Computed values

A Li_i center in cubic Al3Li (Pm-3m) (Li-Li dumbbell on the Li site, approximately along ⟨001⟩) was studied in PBEsol + dilute-defect thermodynamics with r²SCAN vibrations (remark: not checked against measurements), where its log10 of the equilibrium defect site fraction (per lattice site) at 400 °C, on-stoichiometry equals -13.0, its base-10 logarithm of the equilibrium number of defects per lattice site at 400 °C in off-stoichiometric material with 0.2 at.% excess aluminum equals -13.0 and its base-10 logarithm of the equilibrium number of defects per lattice site at 400 °C in off-stoichiometric material with 0.2 at.% excess lithium equals -13.0.
Al vacancy in AuAl (P21/m) (site of multiplicity 2 and symmetry m, lowest such form found, cell with β = 92°) was studied in RPBE + dilute-defect thermodynamics with r²SCAN vibrations (remark: the same calculation in r2SCAN missed its lab check on diffusion in compounds), where its log10 of the equilibrium defect site fraction (per lattice site) at 400 °C, on-stoichiometry equals -4.8, its base-10 logarithm of the equilibrium number of defects per lattice site at 400 °C in off-stoichiometric material with 0.2 at.% excess aluminum equals -6.0 and its base-10 logarithm of the equilibrium number of defects per lattice site at 400 °C in off-stoichiometric material with 0.2 at.% excess gold equals -2.7.
A V_Si center in orthorhombic titanium monosilicide (Pnma) was studied in RPBE + dilute-defect thermodynamics with r²SCAN vibrations (remark: the same calculation in r2SCAN missed its lab check on diffusion in compounds), where its log10 of the equilibrium defect site fraction (per lattice site) at 400 °C, on-stoichiometry equals -14.7, its base-10 logarithm of the equilibrium number of defects per lattice site at 400 °C in off-stoichiometric material with 0.2 at.% excess silicon equals -24.3 and its base-10 logarithm of the equilibrium number of defects per lattice site at 400 °C in off-stoichiometric material with 0.2 at.% excess titanium equals -5.0.
Within PBEsol + dilute-defect thermodynamics with r²SCAN vibrations, a V_Si center in hexagonal palladium silicide (P-62m) (Wyckoff multiplicity 2, site symmetry -6..) (remark: the same calculation in r2SCAN missed its lab check on diffusion in compounds; the vibrations may not be converged with the k-points; the crystal distorts easily, so it may depend on the cell; may be far off, as the crystal is nearly unstable) is found to have a log10 of the equilibrium defect site fraction (per lattice site) at 400 °C, on-stoichiometry of -12.8, a base-10 logarithm of the equilibrium number of defects per lattice site at 400 °C in off-stoichiometric material with 0.2 at.% excess palladium of -5.4 and a base-10 logarithm of the equilibrium number of defects per lattice site at 400 °C in off-stoichiometric material with 0.2 at.% excess silicon of -20.2.
Lu on Al's site in Al2Lu (Fd-3m) was studied in PBEsol + dilute-defect thermodynamics with r²SCAN vibrations (remark: not checked against measurements), where its log10 of the equilibrium defect site fraction (per lattice site) at 400 °C, on-stoichiometry equals -10.1, its base-10 logarithm of the equilibrium number of defects per lattice site at 400 °C in off-stoichiometric material with 0.2 at.% excess aluminum equals -17.4 and its base-10 logarithm of the equilibrium number of defects per lattice site at 400 °C in off-stoichiometric material with 0.2 at.% excess lutetium equals -2.7.
Within r²SCAN + dilute-defect thermodynamics with r²SCAN vibrations, Si vacancy in VSi2 (P6222) (remark: this method missed its lab check on diffusion in compounds) is found to have a log10 of the equilibrium defect site fraction (per lattice site) at 400 °C, on-stoichiometry of -15.2, a base-10 logarithm of the equilibrium number of defects per lattice site at 400 °C in off-stoichiometric material with 0.2 at.% excess silicon of -21.3 and a base-10 logarithm of the equilibrium number of defects per lattice site at 400 °C in off-stoichiometric material with 0.2 at.% excess vanadium of -11.2.
Within r²SCAN + dilute-defect thermodynamics with r²SCAN vibrations, a Si_i center in tetragonal ditantalum silicide (I4/mcm) (lowest-energy non-dumbbell interstitial found, in an open site) (remark: not checked against measurements) is found to have a log10 of the equilibrium defect site fraction (per lattice site) at 400 °C, on-stoichiometry of -38.4, a base-10 logarithm of the equilibrium number of defects per lattice site at 400 °C in off-stoichiometric material with 0.2 at.% excess silicon of -27.5 and a base-10 logarithm of the equilibrium number of defects per lattice site at 400 °C in off-stoichiometric material with 0.2 at.% excess tantalum of -53.2.
Within PBEsol + dilute-defect thermodynamics with r²SCAN vibrations, an Al_Ni center in orthorhombic Ni5Al3 (Cmmm) (one of 4 equivalent ..2/m sites per conventional cell, with a < b) (remark: not checked against measurements) is found to have a log10 of the equilibrium defect site fraction (per lattice site) at 400 °C, on-stoichiometry of -10.2, a base-10 logarithm of the equilibrium number of defects per lattice site at 400 °C in off-stoichiometric material with 0.2 at.% excess aluminum of -8.9 and a base-10 logarithm of the equilibrium number of defects per lattice site at 400 °C in off-stoichiometric material with 0.2 at.% excess nickel of -11.4.
A V_La center in cubic Al2La (Fd-3m) was studied in PBEsol + dilute-defect thermodynamics with r²SCAN vibrations (remark: the same calculation in r2SCAN missed its lab check on diffusion in compounds), where its log10 of the equilibrium defect site fraction (per lattice site) at 400 °C, on-stoichiometry equals -12.2, its base-10 logarithm of the equilibrium number of defects per lattice site at 400 °C in off-stoichiometric material with 0.2 at.% excess aluminum equals -6.6 and its base-10 logarithm of the equilibrium number of defects per lattice site at 400 °C in off-stoichiometric material with 0.2 at.% excess lanthanum equals -19.0.
An Al_i center in tetragonal Re2Al (I4/mmm) (Al-Re dumbbell on the Re site, approximately along ⟨01-1⟩) was studied in RPBE + dilute-defect thermodynamics with r²SCAN vibrations (remark: not checked against measurements), where its log10 of the equilibrium defect site fraction (per lattice site) at 400 °C, on-stoichiometry equals -50.3, its base-10 logarithm of the equilibrium number of defects per lattice site at 400 °C in off-stoichiometric material with 0.2 at.% excess aluminum equals -45.8 and its base-10 logarithm of the equilibrium number of defects per lattice site at 400 °C in off-stoichiometric material with 0.2 at.% excess rhenium equals -54.9.
Interstitial Al in Al5Mo (R-3c) (Al-Al dumbbell on Al's site, lowest such form found) was studied in RPBE + dilute-defect thermodynamics with r²SCAN vibrations (remark: not checked against measurements), where its log10 of the equilibrium defect site fraction (per lattice site) at 400 °C, on-stoichiometry equals -28.9, its base-10 logarithm of the equilibrium number of defects per lattice site at 400 °C in off-stoichiometric material with 0.2 at.% excess aluminum equals -28.3 and its base-10 logarithm of the equilibrium number of defects per lattice site at 400 °C in off-stoichiometric material with 0.2 at.% excess molybdenum equals -30.9.
Within PBEsol + dilute-defect thermodynamics with r²SCAN vibrations, interstitial Al in Al3Ta (I4/mmm) (Al-Al dumbbell on Al's site, oriented about ⟨001⟩, D022 structure) (remark: not checked against measurements) is found to have a log10 of the equilibrium defect site fraction (per lattice site) at 400 °C, on-stoichiometry of -28.8, a base-10 logarithm of the equilibrium number of defects per lattice site at 400 °C in off-stoichiometric material with 0.2 at.% excess aluminum of -26.6 and a base-10 logarithm of the equilibrium number of defects per lattice site at 400 °C in off-stoichiometric material with 0.2 at.% excess tantalum of -30.4.
A V_Hf center in tetragonal Al3Hf (I4/mmm) (D0_22 structure) was studied in PBEsol + dilute-defect thermodynamics with r²SCAN vibrations (remark: the same calculation in r2SCAN missed its lab check on diffusion in compounds), where its log10 of the equilibrium defect site fraction (per lattice site) at 400 °C, on-stoichiometry equals -13.7, its base-10 logarithm of the equilibrium number of defects per lattice site at 400 °C in off-stoichiometric material with 0.2 at.% excess aluminum equals -6.1 and its base-10 logarithm of the equilibrium number of defects per lattice site at 400 °C in off-stoichiometric material with 0.2 at.% excess hafnium equals -18.3.
Within r²SCAN + dilute-defect thermodynamics with r²SCAN vibrations, a Co_i center in cubic cobalt monosilicide (P2_13) (lowest-energy non-dumbbell interstitial found, in an open site) (remark: not checked against measurements; the vibrations' electronic state is unsure) is found to have a log10 of the equilibrium defect site fraction (per lattice site) at 400 °C, on-stoichiometry of -31.0, a base-10 logarithm of the equilibrium number of defects per lattice site at 400 °C in off-stoichiometric material with 0.2 at.% excess cobalt of -28.4 and a base-10 logarithm of the equilibrium number of defects per lattice site at 400 °C in off-stoichiometric material with 0.2 at.% excess silicon of -36.3.
Within PBEsol + dilute-defect thermodynamics with r²SCAN vibrations, a V_Lu center in cubic Al3Lu (Pm-3m) (remark: the same calculation in r2SCAN missed its lab check on diffusion in compounds) is found to have a log10 of the equilibrium defect site fraction (per lattice site) at 400 °C, on-stoichiometry of -10.6, a base-10 logarithm of the equilibrium number of defects per lattice site at 400 °C in off-stoichiometric material with 0.2 at.% excess aluminum of -4.0 and a base-10 logarithm of the equilibrium number of defects per lattice site at 400 °C in off-stoichiometric material with 0.2 at.% excess lutetium of -18.5.
Within PBEsol + dilute-defect thermodynamics with r²SCAN vibrations, a V_Mo center in cubic molybdenum (Im-3m) (remark: the same calculation in r2SCAN missed its lab check on diffusion in compounds, but not in pure metals) is found to have a log10 of the equilibrium defect concentration per lattice site at 400 °C of -22.2.